Simulation summary

Crystal  Space group  Case  Method  Remark  Result
InCu₂ScO₄  P2/m, no. 10  under biaxial strain of +0.5% in the (001) plane  SevenNet-0 (machine-learned potential)  -  average volume per atom 13.8 A^3/atom
TiMoGe2Si2  C2  -  PET-OMat-S (machine-learned potential)  -  average volume per atom 14.7 A^3/atom
Hg₃SeTe₂  I4̄m2, no. 119  lattice parameters set to Cd₃SeTe₂ values  DFT-LDA  -  arithmetic mean of the Voigt and Reuss shear moduli 12.94 GPa; polycrystalline Young's modulus (Hill) 36.30 GPa; elastic modulus C11 85.88 GPa; elastic modulus C33 70.10 GPa; elastic modulus C44 19.29 GPa; isotropic aggregate VS 1.248 km s⁻¹
PbCaH₄  P6̄m2, no. 187  -  DFT-LDA  -  enthalpy of formation -0.16 eV atom⁻¹
Ge2Si5C5  P3m1  at 2 GPa  r2SCAN+rVV10  -  average volume per atom 12.1 A^3/atom
Sn₄Li₂HfCa  P4/mmm, no. 123  -  PET-OMAD-S (machine-learned potential)  -  arithmetic mean of the Voigt and Reuss shear moduli 33.92 GPa; polycrystalline Young's modulus (Hill) 84.60 GPa; elastic modulus C11 87.90 GPa; elastic modulus C12 32.45 GPa; elastic modulus C13 36.44 GPa; elastic modulus C33 121.3 GPa
V₄HfC₃  P6₃/mmc, no. 194  -  PET-MAD-S 1.6 (machine-learned potential)  -  bulk elastic modulus 189 GPa
Li4NbZn3O8  R-3m  -  DFT (PBEsol)  -  mass per unit volume 4.916 g/cm3; average nearest-neighbor distance 2.030 Å; cell length a 5.991 Å; length of lattice vector c 14.50 Å; mean radius of the first coordination shell around the zinc site 2.078 Å
rhombohedral Sb  R-3m  -  r2SCAN+SOC  doubtful  D(E) averaged from about 0.4 eV below to about 0.4 eV above EF 0.147 states/eV per atom
Li₂ClBr  P3m1, no. 156  under biaxial strain of +2% in the (0001) plane  DFT (PBEsol)  -  calculated Eg^dir 5.092 eV
SnTiSe₄  -  isolated sheet  rSCAN  doubtful  D(E) averaged from about 0.2 eV below to about 0.2 eV above EF 0.176 states/eV per atom
GeS  -  isolated sheet  DFT (PBE)  -  mean in-plane stiffness (2D Young's modulus) 37.18 N/m
NbInBa₂O₆  P4/mmm, no. 123  (001) biaxial strain, ε∥ = +1%, ε⊥ = 0  vdW-DF2  doubtful  direction-averaged hole mass mh (harmonic mean) 0.684 m_e
SnGeSb₄Te₈  R3̄m, no. 166  -  rVV10  -  cell length a 4.399 Å; length of lattice vector c 83.45 Å; mass per unit volume 6.052 g/cm3; average nearest-neighbor distance 3.088 Å
ScGaIn₂As₄  P3m1, no. 156  -  DFT (PBEsol)  -  average volume per atom 26.8 A^3/atom
HfZr3N4  C2/m  -3% uniaxial strain along [100], other dimensions held  DFT (r2SCAN)  -  calculated band gap 0.00 eV